Formula & Space group & Theory & Result \\
\hline
AgMgZr2 & P4mm, tetragonal & r2SCAN & C11 130 GPa; C12 30.7 GPa; C13 68.6 GPa; C33 109 GPa; C44 59.1 GPa; C66 24.6 GPa \\
Li2NaNpS4 & I-4m2, tetragonal & r2SCAN & Np–S nearest-neighbor distance 2.48 Å; Li–S nearest-neighbor distance 2.61 Å; Na–S nearest-neighbor distance 2.72 Å \\
FeGeSc2Si & C2/m, monoclinic & r2SCAN & rigidity modulus 73.3 GPa; Young's modulus E 179 GPa; Poisson's ratio 0.22; D_calc 4.86 g cm⁻³; incompressibility K 106 GPa; universal anisotropy 0.06 \\
Au2CuFeO6 & C2/c, monoclinic & r2SCAN+U shifted to the HSE06 gap & computed absorption edge offset above E_g 0.08 eV; absorption threshold for vertical transitions at α = 10 μm⁻¹ 1.66 eV; absorption coefficient at 589 nm from direct transitions 21 per μm; ideal solar conversion efficiency of a 0.5 micron thick PV cell without phonon-assisted absorption 30.6 % \\
Ba6PdS5 & C2/m, monoclinic & r2SCAN+rVV10 & C46 10.9 GPa \\
Cr2V3W & P4/mmm, tetragonal & r2SCAN & magnetization M 0.0 μ_B/atom \\
I8In2Sn & C2/m, monoclinic & r2SCAN+rVV10 & average volume of indium atoms by Bader partitioning 21.6 Å^3; average volume of tin atoms by Bader partitioning 25.2 Å^3; average volume of iodine atoms by Bader partitioning 50.7 Å^3 \\
AuBaS2SeY & Cmcm, orthorhombic & r2SCAN+rVV10 & electron effective mass along a 0.48 m₀; c-axis electron effective mass 1.5 m₀; m_e* along b 2.9 m₀ \\
F14Na5V3 & Cccm, orthorhombic & HSE06 & computed min. direct gap 3.62 eV \\
SrCaNF & R3m & r2SCAN shifted to the HSE06 gap & RI at 589 nm (polarization ⊥ c) 2.22; refractive index for 589 nm light polarised parallel to the c-axis 2.13 \\
CoSSb & P213, cubic & r2SCAN & electron density-of-states effective mass 5.6 m₀; effective density of states for electrons at T = 300 K 3.3e+20 cm⁻³; E_CB2 − E_CB1 0.00 eV; hole effective mass m_h* 0.63 m₀; valence-band density-of-states effective mass 3.1 m₀; N_V (300 K) 1.4e+20 cm⁻³ \\
Al2BaMg9 & I41/amd, tetragonal & r2SCAN & volume per atom 24 A^3/atom \\
Mg30O32SnV & P4/mmm, tetragonal & r2SCAN+U & formation energy from the elements -2.9 eV atom⁻¹ \\
YScPd2Al4 & Amm2 & r2SCAN & bulk modulus B_0 106 GPa \\
AuHfNTi2 & P4/mmm, tetragonal & r2SCAN & average volume of hafnium atoms by Bader partitioning 13.2 Å^3; average volume of titanium atoms by Bader partitioning 10.7 Å^3; average volume of gold atoms by Bader partitioning 28.9 Å^3; average volume of nitrogen atoms by Bader partitioning 11.5 Å^3 \\
Pd3Pt7 & C2/m, monoclinic & r2SCAN & net spin moment μ_S from a spin-orbit calculation 0.00 μB per formula unit \\